Computed values

* Lu$_{6}$Os$_{6}$Ga$_{16}$Si (lutetium osmium gallium silicide) (space group Fm$\bar{3}$m): r2SCAN, harmonic lowest optical phonon at Γ (negative if imaginary) by r2SCAN 60 cm⁻¹, highest phonon at Γ without the LO shift by r2SCAN 294 cm⁻¹, lowest phonon among the waves that double the cell (negative if imaginary) by r2SCAN 40 cm⁻¹, most imaginary phonon (negative, or 0 if there is none) by r2SCAN 0 cm⁻¹, top of the phonon spectrum by r2SCAN 295 cm⁻¹, mean phonon frequency by r2SCAN 148 cm⁻¹
* W$_{5}$TcAs$_{12}$ (tungsten technetium arsenide) (space group P$\bar{1}$): r²SCAN energy above competing phases 41 meV/atom, cohesive energy 4.55 eV/atom, states at Fermi level 0.37 per eV per atom
* ScHfZr$_{2}$N$_{4}$ (scandium hafnium zirconium nitride) (space group R$\bar{3}$m), (01$\bar{1}$5) surface plane: r²SCAN work function 2.51 eV
* CaAu$_{5}$ intermetallic (space group P6/mmm): r²SCAN density 13.74 g/cm³, energy above competing phases 10 meV/atom, cohesive energy 3.63 eV/atom, states at Fermi level 0.29 per eV per atom
* Ba₄CeMn₃P₈O₃₂ (space group C2/m): r2SCAN+U shear modulus 39 GPa, Young's modulus 97 GPa
* Sr2NiO3 (space group P42/mmc): r²SCAN shear modulus 70 GPa, Young's modulus 176 GPa
* Ba$_{2}$MgH$_{6}$ (barium magnesium hydride) (space group P$\bar{3}$m1): DD-r2SCANH with spin-orbit coupling excess of the least direct gap over the band gap by DD-r2SCANH 0.10 eV
* Ge$_{2}$O$_{3}$ (space group R$\bar{3}$): HSE calculated band gap 4.55 eV
* pre-perovskite lead titanium oxide: r²SCAN formation energy -2.54 eV/atom; vs observed: PbTiO3 (tetragonal, P4mm): formation enthalpy -1145.2 kJ/mol, or -2.3738 eV/atom (298 K)
* Co$_{2}$MnGe (cobalt manganese germanide) (space group Fm$\bar{3}$m), (331) surface plane: r²SCAN work function 4.27 eV
* Ba3La2Bi3 (space group P63/mcm): r2SCAN+rVV10 bulk modulus 34 GPa
* Y$_{3}$Pt$_{5}$Se (yttrium platinum selenide) (space group Pmmn): r²SCAN shear modulus 35 GPa, Young's modulus 97 GPa
* RaIrGa4 (space group Pmma), (001) surface: GGA-PBEsol surface energy 0.63 J/m2
* Be7H12F2 (space group P32): r²SCAN bulk modulus 28 GPa
* NiPd$_{5}$Zn$_{2}$ intermetallic (space group Pmmm), V$_{Zn}$[0] defect, Zn-rich chemical potentials: r²SCAN formation energy 2.16 eV
* HfZr$_{2}$CTe (space group Pnma): r²SCAN bulk modulus 148 GPa
* Sr$_{4}$Al$_{6}$O$_{13}$ (strontium aluminum oxide) (space group I$\bar{4}$3m): r2SCAN+U, at the ground state's structure estimated depth of Ce³⁺'s 5d level below the conduction band -0.23 eV
* Rb2TiO3 (space group Cmce): an optimally tuned hybrid with spin-orbit coupling calculated band gap 6.87 eV
* CuIn$_{17}$Sb$_{6}$S$_{36}$ (space group Pm): an optimally tuned hybrid (PBE-based) tuned share of exact exchange at short range 22.3 %, spread of the Wannier function that it's tuned on 2.54 Å²
* La4CuSb4 (space group P-4m2): r²SCAN (remark: with spin-orbit coupling) energy above competing phases 61 meV/atom
* Mg$_{7}$Ge$_{9}$O$_{24}$ (space group P1): HSE calculated least direct gap 3.69 eV
* Li$_{4}$GaAl$_{3}$O$_{8}$ (lithium gallium aluminum oxide) (space group R$\bar{3}$m), V$_{Ga}$[0] defect, Ga-rich chemical potentials: r²SCAN formation energy 9.20 eV
* RbK2Sc9Te12 (space group C2/m): r2SCAN+rVV10 net magnetic moment 0.00 μB/atom
* Y$_{3}$Os$_{3}$Ga$_{8}$ intermetallic (space group Pm$\bar{3}$m): r²SCAN density 8.84 g/cm³, cohesive energy 4.72 eV/atom, states at Fermi level 0.297 per eV per atom